Simulation summary

With r²SCAN+rVV10, we obtain for the band of the antisymmetric C-H stretch of CH3 bonded to Al (6 modes per cell) at the reacting site after the step O-SiMe3* + [AlMe2(OiPr)]2 → O-Al2Me3(OiPr)2* + SiMe4 (earlier: SiMe3(NMe2) binds at O-H and loses NMe2 as HNMe2) on α-cristobalite SiO2(101) surface with 4.9 single silanol groups per nm² (slab model with a cell area of 1.6 nm²) (remark: the product may have lower forms) an average interatomic distance in the bonds that stretch of 1.097 Å and a k_∥ (Cartesian, interatomic, along the bond) of 29.6 eV/Å².
Calculations on GaP (F-43m) with Al on 3.12% of the Ga sites (7.7×10²⁰ cm⁻³) (periodic array of neutral dopants, at the undoped r2SCAN lattice, no spin-orbit coupling) with HSE06 on r²SCAN geometries (remark: this method missed its lab check) yield a calculated bandgap shift upon doping, measured between the host-like band edges of 0.003 eV.
Calculations on C on the Si site at the Pnma NiSi(010)/bilayer graphene coincidence interface (solute density one per 1.13 nm², 4:21 coincidence cell, 12.6° rotation, graphene strained by 2.4% and 1%) with rev-vdW-DF2 (remark: not checked against measurements; an idealized interface, with no sites tried inside the graphene; a lower, rearranged form isn't counted; the solute relaxes over 1 Å off that site) yield a segregation energy at the most stable site, relative to a substitutional site in bulk NiSi (negative = favorable segregation) of -1.46 eV.
With PBEsol ΔSCF on HSE06 geometries, we obtain for a Ga atom (bonded to 1 O at 1.89 Å and 3 N at 1.95 to 1.96 Å; 2.3 Å from the defect's centre; 0.7 Å into the GaN from the interface at the Ga face (0001) of GaN) at interstitial H (charge +1; 2.2 Å into the GaN from the interface at the Ga face (0001) of GaN) in a stack of Al2O3 on GaN(0001) (remark: atoms' shifts narrowly missed their lab check; one small model of the interface; the glass has partly ordered) a Ga 2p XPS chemical shift relative to the average binding energy inside defect-free GaN of 0.76 eV, a Ga 2p core-level shift in the initial-state approximation, relative to the average for atoms inside the GaN in the absence of the defect of 0.49 eV and a total Ga 2p BE shift minus its initial-state part (ref. mean line inside defect-free GaN) of 0.27 eV.
With r²SCAN+rVV10, we obtain for the reaction Si-O + H2 → Si-H + H-O of one molecule with one Si-O bond in borosilicate glass with four B to 15 Si (modelled as Si30B8O72) (at one 1.63 Å bond picked as typical, with the attacked Si bonded to 4 O, and the leaving O to 2 Si at an angle of 126° to the bond) (remark: barely checked against measurements; the glass is a bond-switching model; probably about 0.2 eV too low, to judge by coupled cluster on molecules) a relative TS energy ΔE_TS (w.r.t. the gas-phase reactant and guest-free glass) of 2.62 eV and a ΔE‡ relative to the molecule's lowest minimum beside the bond of 2.68 eV.
With r²SCAN molecular dynamics, we obtain for one impact of a neutral 25 eV H atom on single-layer WSe2 nanosheet (perpendicular impact 0.1 Å from the topmost W atom, incidence line passing top-layer Se atoms at 1.84 Å and 1.87 Å, substrate T = 0 K, depth referenced to the highest host atom, negative values above it) (remark: one trajectory, not a mean) a potential energy change ΔV at 0.1 fs along the trajectory of -0.07 eV, a potential energy change ΔV at 1 fs along the trajectory of -0.08 eV, a potential energy change ΔV at 1.9 fs along the trajectory of 0.07 eV, a potential energy change ΔV at 2.9 fs along the trajectory of 0.53 eV, a potential energy change ΔV at 3.8 fs along the trajectory of 0.51 eV and a potential energy change ΔV at 4.7 fs along the trajectory of 6.84 eV.
Calculations on the complex formed by a substitutional zinc impurity at the aluminum site and a substitutional zinc impurity at the aluminum site (Zn_Al–Zn_Al) in wurtzite aluminum nitride (No. 186) (charge -1, spin 1/2, about Cs symmetry, nucleus: N with 4 Al at 1.88 to 1.90 Å, 2.95 Å from the atom with the most spin, mean of 2 alike) with DD-PBE0 on HSE06 geometries yield a ¹⁴N isotropic hyperfine coupling constant of 0.87 MHz, a nitrogen-14 anisotropic hyperfine parameter (A∥ − a)/2 of 1.13 MHz, a C_Q(¹⁴N) of 0.11 MHz and a N↑ − N↓ in the atom's Voronoi cell of 0.018 electrons.
Calculations on the reaction Al(CH3)3* → Al(CH3)2* + CH3* on Mo(321) precovered with 5.4 Al per nm² (1.11 nm² cell) with rev-vdW-DF2 (remark: this method missed its lab check on clean surfaces' barriers; the barrier may be too low, as DFT didn't follow the whole path; the clean surface's value is doubtful) yield a TS energy shift, covered minus clean surface, gas-referenced of 0.86 eV.
With DD-PBE0 on HSE06 geometries, we obtain for the complex formed by a substitutional nitrogen impurity at the oxygen site and an aluminum vacancy defect (N_O–Vac_Al) in theta-alumina (No. 12) (charge -2, spin 1, on the Al site with 4 O at a mean 1.77 Å and the O site with 3 Al at a mean 1.83 Å, about Cs symmetry, nucleus: Al with 4 O at 1.75 to 1.81 Å, 4.05 Å from the atom with the most spin) a ²⁷Al nuclear quadrupole coupling constant (NQCC) of 6.03 MHz and a N↑ − N↓ in the atom's Voronoi cell of 0.005 electrons.
Calculations on a Si dangling bond (backed by three O) near the interface of SiO2 on Si0.5Ge0.5(001) strained to Si (3.6 Å into the amorphous SiO2 from interface 2, total charge 0, reaction: Si-H + H2O → Si-OH + H2) with HISS (remark: one path at one site in one model; an end point may not be fully relaxed; not checked against measurements) yield an E_a (forward) of 1.70 eV.
Calculations on a Zn atom (bonded to 4 O; 2.92 Å from the defect) at an O vacancy (charge 0; the missing O was bonded to 2 In and 1 Zn; nearest metals In at 1.7 Å, In at 1.9 Å, Zn at 2.0 Å, Zn at 2.9 Å and Ga at 3.6 Å) in amorphous In-Ga-Zn oxide (In:Ga:Zn = 2:1:2) with LAK on r²SCAN geometries (remark: such values missed their lab check; a learned potential made the glass) yield a nuclear quadrupole coupling constant C_Q of ⁶⁷Zn of 14.9 MHz.
Calculations on an In atom (bonded to 5 O; 2.42 Å from the defect) at an O vacancy (charge +2; the missing O was bonded to 4 In; nearest metals In at 2.1 Å, In at 2.4 Å, In at 2.6 Å, In at 3.1 Å and In at 3.1 Å) in amorphous ternary oxide containing indium and zinc in a mole ratio of 5 to 1 with DFT (r2SCAN) (remark: such values missed their lab check, which had only other elements; a learned potential made the glass) yield a ¹¹⁵In NMR quadrupolar coupling parameter C_Q of -166 MHz and a quadrupolar asymmetry parameter η_Q of 0.27.
Calculations on F adatom on Si-terminated NbSi2(10-12) at an F precoverage of 16.3 nm⁻² (periodic surface cell of 1.53 square nanometres) with r²SCAN+rVV10//rev-vdW-DF2 (remark: the same calculation in rev-vdW-DF2 missed its lab check on clean surfaces; the surface itself rearranges; the layer rearranges into a higher form than its reference, and a lower one may exist; the layer has a lower arrangement that the search missed; may include a further rebuilding of the surface) yield an adsorption energy ΔE_ads (exothermic negative) of -4.78 eV and a shift in adsorption energy vs. the clean surface (positive if weaker) of 0.30 eV.
With rev-vdW-DF2, we obtain for the band of the C-H stretch of CH2 bonded to C and N (the lower in wavenumber of 2 such; one mode per cell) at the reacting site after the step Si-H* + Hf(NEtMe)4 → Si-NEtMe* + HfH(NEtMe)3 on Si(100)-(2×1) with the dangling bond of each dimer atom saturated by H (slab model with a cell area of 1.2 nm²) (remark: not checked against measurements; the product may have lower forms) a per-cell infrared absorption intensity for light polarized normal to the surface of 0.3 km/mol.
With DFT (r2SCAN), we obtain for an extra Zr atom in amorphous Ru46W28N26 (relaxed from the largest voids, mean over sites) (remark: this method missed its lab check; a learned potential made the glass; other atoms move most in some hops; single hops understate the barrier to diffusion) a single-hop diffusion barrier, easiest hop of 1.52 eV and a transition-state solution energy for the easiest hop, relative to bulk zirconium of -0.73 eV.
With DFT (r2SCAN), we obtain for an In atom (bonded to 5 O; 3.53 Å from the defect) at an O vacancy holding one H (charge -1; as H on metal; the missing O was bonded to 3 In and 1 Zn; nearest metals In at 1.8 Å, In at 2.3 Å, Zn at 2.7 Å, In at 3.7 Å and In at 3.8 Å) in amorphous ternary oxide containing indium and zinc in a mole ratio of 2 to 1 (remark: not checked against measurements; a learned potential made the glass; it may ionize in a larger cell; metals trap two of the electrons, and in HSE06 such forms are almost never as stable as charge +1; without the cell's charged background, about 0.2 eV higher per unit of positive charge; with the core hole its sign may differ) an initial-state In 1s binding energy relative to the average for indium in the defect-free film of -0.54 eV and an initial-state contribution to the In 1s binding energy shift, referenced to the same atom with no defect present of -0.33 eV.
With r²SCAN with HSE06 band edges, we obtain for a substitutional cadmium impurity at the magnesium site (Cd_Mg) in ordered Mg0.5Zn0.5O (No. 26) (ordered alloy, at the chemical-potential limit that minimizes the defect formation energy, μ_Cd = -1.42 eV and μ_Mg = -4.85 eV referenced to the elements) (remark: the host itself is unstable; the chemical potentials are unsure; not checked against measurements) an E_form at the VBM (q = +1) of -0.14 eV, an E_form at the VBM (q = 0) of 0.14 eV and a formation energy with the Fermi level at midgap of 0.14 eV.
Calculations on SiH3Cl* → SiH2Cl* + H* on Br-precovered, Si-terminated tetragonal WSi2(112) (6.4 Br/nm²) (periodic surface cell of 1.24 square nanometres) with harmonic transition-state theory on r²SCAN+rVV10//rev-vdW-DF2 (remark: the same calculation in rev-vdW-DF2 missed its lab check on clean surfaces' barriers; the surface itself rearranges; the layer has a lower arrangement that the search missed; the layer rearranges into a higher form than its reference, and a lower one may exist) yield a log10 of the forward rate coefficient in s⁻¹ at 200 °C of -0.3, a log10 of the forward rate coefficient in s⁻¹ at 300 °C of 1.8 and a log10 of the forward rate coefficient in s⁻¹ at 400 °C of 3.4.
Calculations on silver hopping between interstitial positions in tantalum (No. 136) with DFT (r2SCAN) (remark: this method missed its lab check; a lower path may be missing) yield a height of the highest saddle point above the substitutional configuration of the diffusing atom of 4.74 eV.
With r²SCAN on HSE06 geometries, we obtain for the germanium–vacancy pair (Ge_C–Vac_C) in cubic diamond (carbon) (-1 charge state, S = 1/2, approximate C2h symmetry) an integrated spin density summed over all C sites of 1.00 electrons and an integrated spin density summed over all Ge sites of -0.01 electrons.
With one-shot HSE06 on r²SCAN+rVV10 orbitals and geometries, we obtain for a freestanding TiO2 thin film with (001) surfaces and 6 cation layers derived from the orthorhombic α-PbO2-type structure (Pbcn) (4.5 × 5.5 × 4.9 Å cell setting, 2×1 lateral supercell, uptake of 2 HF per 50 Å² of each surface) (remark: not checked against measurements) a specific surface energy (mean of both faces, relative to the crystal and free HF at 0 K) of 0.1 J/m² and a total-energy change on adsorption per HF added to the pristine slab (negative if stabilizing) of -1.687 eV.
Calculations on the band of the symmetric Sn-C stretch of CH3 bonded to Sn (one mode per cell) at the reacting site after the step O-SnMe3* + H2O → O-SnMe2(OH)* + CH4 (earlier: SnMe4 binds at O-H and loses Me as CH4) on a-InGaZnO4 (6.9 OH/nm²) (slab model with a cell area of 1.2 nm²) with DFT-PBEsol (remark: such values missed their lab check in r2SCAN+rVV10; one small patch, and a learned potential made the glass; another conformer than in r2SCAN+rVV10; the product may have lower forms) yield a harmonic vibrational wavenumber ν̃ of 507 1/cm.
Calculations on the band of the bend of CH bonded to two C and Ru (the 3rd highest in wavenumber of 7 such; 2 modes per cell) at the reacting site after the step RuCp2 → Ru(C5H5)* + C5H5* on O/Ru(0001) at θ = 1/4 ML, hcp hollow sites, (2×2) (slab model with a cell area of 1.0 nm²) with r²SCAN+rVV10 (remark: such values missed their lab check in r2SCAN+rVV10; the product may have lower forms) yield an intensity-weighted ⟨ν̃_harm⟩ of 1258 1/cm and a ν̃_harm with H replaced by ²H of 985 1/cm.
Calculations on the Cl_O defect in a-In-Zn-O (In/Zn = 1/3) (O site originally coordinated by two Zn (1.92, 2.15 Å) and two In (2.17, 2.43 Å), Fermi level at the CBM, relative to ½Cl2 and ½O2) with hybrid DFT (HSE06) (remark: a learned potential made the glass; not checked against measurements; one site in one model; includes a lasting rearrangement of the glass) yield an E_f (q = +1) of 1.32 eV.